DFT results

At the HSE03 level, Sc3Pd2Ag (P4/mmm) shows a softest optical mode frequency at q = 0 (negative if unstable) of 72.63 cm⁻¹.
According to r2SCAN, Bi<sub>2</sub>Te<sub>2</sub>O<sub>7</sub> (C2/m, no. 12) (uniaxial [100] strain of +2%, laterally clamped) has a softest optical mode frequency at q = 0 (negative if unstable) of -55.41 cm⁻¹, a mean electronic dielectric constant ε<sub>∞</sub> of 4.668 and an orientationally averaged refractive index in the long-wavelength limit of 2.160.
At the WC level, KIF<sub>2</sub> (P6<sub>3</sub>/mmc, no. 194) ((10-10) in-plane biaxial strain of -3%) shows a softest optical mode frequency at q = 0 (negative if unstable) of -29.50 cm⁻¹.
At the AM05 level, Mg3ZnTe4 (P-43m) shows a softest optical mode frequency at q = 0 (negative if unstable) of 53.17 cm⁻¹, a mean electronic dielectric constant ε<sub>∞</sub> of 6.184, an orientationally averaged refractive index in the long-wavelength limit of 2.487 and a n<sub>e</sub> − n<sub>o</sub> of 0.000.
According to r2SCAN, HfAuCu4 (F-43m) (+2% biaxial strain in the (001) plane, other dimensions held) has a softest optical mode frequency at q = 0 (negative if unstable) of 87.84 cm⁻¹.
According to r2SCAN, FrScO<sub>2</sub> (I-42d, no. 122) has a softest optical mode frequency at q = 0 (negative if unstable) of 37.72 cm⁻¹, a mean electronic dielectric constant ε<sub>∞</sub> of 3.433, an orientationally averaged refractive index in the long-wavelength limit of 1.853 and a n<sub>e</sub> − n<sub>o</sub> of -0.021.
At the PET-OMat-S (machine-learned potential) level, Ca2Rh3Pd (R-3m) shows a softest optical mode frequency at q = 0 (negative if unstable) of 90.93 cm⁻¹.
At the rVV10 level, MnGe2I6 (C2/m) (on the lattice of MgGe2I6) shows a softest optical mode frequency at q = 0 (negative if unstable) of 34.86 cm⁻¹.
At the PET-OMAD-S (machine-learned potential) level, LiTlO<sub>2</sub> (P3m1, no. 156) shows a softest optical mode frequency at q = 0 (negative if unstable) of 160.0 cm⁻¹.
At the PBEsol level, Cs<sub>2</sub>Li<sub>2</sub>SSe (P4mm, no. 99) shows a softest optical mode frequency at q = 0 (negative if unstable) of 57.46 cm⁻¹, an average lattice thermal conductivity at room temperature of 1.339 W/m·K, a c-axis phonon thermal conductivity κ<sub>ph</sub> at room temperature of 0.759 W/m·K, an average κ<sub>L</sub> at room temperature (isotopically pure) of 1.345 W/m·K, a mean electronic dielectric constant ε<sub>∞</sub> of 4.495 and an orientationally averaged refractive index in the long-wavelength limit of 2.120.
At the PET-OMat-S (machine-learned potential) level, Hf<sub>4</sub>N (Pm-3m, no. 221) (-2.25% uniaxial strain parallel to [001]) shows a softest optical mode frequency at q = 0 (negative if unstable) of 105.2 cm⁻¹.
According to r²SCAN+D3(BJ), PtN<sub>2</sub>O<sub>2</sub> (R-3m, no. 166) ((0001) in-plane biaxial strain of +1.5%) has a softest optical mode frequency at q = 0 (negative if unstable) of 61.94 cm⁻¹.
According to r2SCAN, CrB-type NiB (sheared by +4.5% between the [100] and [010] axes) has a softest optical mode frequency at q = 0 (negative if unstable) of 205.4 cm⁻¹.
According to PBEsol, Sr<sub>3</sub>Ti<sub>2</sub>ZrO<sub>9</sub> (P-3m1, no. 164) has a softest optical mode frequency at q = 0 (negative if unstable) of -35.00 cm⁻¹, a mean electronic dielectric constant ε<sub>∞</sub> of 5.628, an orientationally averaged refractive index in the long-wavelength limit of 2.372 and a n<sub>e</sub> − n<sub>o</sub> of -0.003.
According to PBEsol, TaNi6Cd (P4/mmm) (on the lattice of TaNi6In) has a softest optical mode frequency at q = 0 (negative if unstable) of 110.3 cm⁻¹.
According to HSE06, Mn<sub>2</sub>Ge (P6<sub>3</sub>/mmc, no. 194) ((0001) in-plane biaxial strain of +1%) (remark: doubtful) has a softest optical mode frequency at q = 0 (negative if unstable) of 62.54 cm⁻¹.